crystal, system, method, remark, relative electronic energy of the pre-reactive complex (separated reactants set to zero) [kJ mol⁻¹], Eel(TS1) − Eel(separated reactants) for Sn–F bond formation with H transfer [kJ mol⁻¹], Eel(intermediate) − Eel(separated reactants) with the bond intact and a new non-H2O ligand on the metal [kJ mol⁻¹], electronic energy of the second saddle point (Sn-O breaking) relative to the separated-reactant asymptote [kJ mol⁻¹], E_elec(PC) rel. to isolated reactants [kJ mol⁻¹]
the aqueous cleavage of the Sn-O bond of Sn(OH)3-OSn(OH)3 (a cluster model of SnO2) by HF, "1 further explicit water, etchant at 1 mol/L, a path on which the metal first binds the new group", ωB97M-V/SMD//B3LYP-D4, "this method missed its lab check; includes the metal's uptake of water; the metal may hold too few waters; forms with a further bridge, which can be much lower, were left out", -65.0, -58.8, -126.4, -75.6, -74.6